| compound | symmetry | system | theory | result |
|---|---|---|---|---|
| orthorhombic NbGaSi | Cmcm, no. 63 | (1 3 1)-oriented surface | r²SCAN | work function φ 4.36 eV |
| monoclinic Mo₃P | C2/m, no. 12 | (1 1 0)-oriented surface | r²SCAN | surface formation energy 1.73 J m-2 |
| tetragonal NiZn₃ | I4/mmm, no. 139 | - | r²SCAN | atomic volume 12.6 Å³/atom |
| hexagonal HfBeB | P6₃/mmc, no. 194 | (101̄2)-oriented surface | r²SCAN | work function φ 4.18 eV |
| tetragonal Zr₃Cd₄ | I4/mmm, no. 139 | (1 0 7)-oriented surface, slab: large | RPBE | E_ads(F) from RPBE -2.287 eV |
| orthorhombic Ca₂Pd₃Au₄ | Fmmm, no. 69 | (1 0 1)-oriented surface | r²SCAN | surface formation energy 1.07 J m-2 |
| AgAsSe | Pnma | - | r²SCAN | volumetric mass density 5.66 g/cm3; formation energy ΔEcp relative to the most competing phases 31 meV atom⁻¹; E_coh per atom 2.84 eV per atom; DOS at EF 0.07 per eV per atom |
| tetragonal PrIr₂Sb₂ | P4/nmm, no. 129 | - | r²SCAN | formation energy -0.69 eV per atom |
| tetragonal Nb₅Sb₄ | I4/m, no. 87 | - | r²SCAN | bulk modulus K 100 GPa |
| orthorhombic SrMgPd | Pnma, no. 62 | - | r²SCAN | bulk modulus K 45 GPa |
| cubic Fe₇Co | Im3̄m, no. 229 | - | r²SCAN | average energy of a set of vacancies 1.92 eV |
| rhombohedral Bi₂SeS₂ | R3̄m, no. 166 | (112̄0)-oriented surface | r2SCAN+rVV10 | ionisation potential from a semi-local functional 5.28 eV; E_vac − E_CBM (semilocal DFT) 4.22 eV |
| LuAlO3 | Pnma | - | a search for hops corrected in HSE06 (with a learned potential, which alone relaxed some or all structures) | 3D migration barrier of interstitial H (HSE06) 0.651 eV |
| monoclinic NaTiO(AsO₄) | P2₁/c, no. 14 | - | HSE06 | calculated Eg (direct) 4.79 eV; calculated SOC-corrected band gap 4.76 eV |
| hexagonal BaThN₂ | P6₃/mmc, no. 194 | - | HSE06 | calculated band gap 1.25 eV |
| monoclinic NaGeSbO₅ | C2/c, no. 15 | - | HSE06 | calculated band gap 4.14 eV |
| hexagonal Ni₂AsTe₂ | P6₃/mmc, no. 194 | - | r2SCAN+rVV10 | atomic volume 19.9 Å³/atom |
| LaPr3 | I4/mmm | (100) surface | r²SCAN | surface formation energy 0.79 J m-2 |
| V2Cr2C3 | Cmcm | (130) surface | r²SCAN | work function φ 4.34 eV |
| TiV2O4 | Fd-3m | - | HSE06 | calculated band gap 2.18 eV |
| orthorhombic BaSrAs₃ | Pnna, no. 52 | - | r2SCAN+rVV10 | formation energy -1.05 eV per atom |
| cubic Hf₄Cd₂N | Fd3̄m, no. 227 | (1 0 0)-oriented surface | r2SCAN+rVV10 | work function φ 3.96 eV |
| VNiB | Cmcm | (010) surface | the study of adsorption in the RPA (on RPBE's orbitals and structures) | energy of on-top CO relative to the most favourable alternative site in the random-phase approximation 0.03 eV |
| monoclinic Hg₂WO₄ | C2/c, no. 15 | (1 3 1̄)-oriented surface | r²SCAN | surface formation energy 0.34 J m-2 |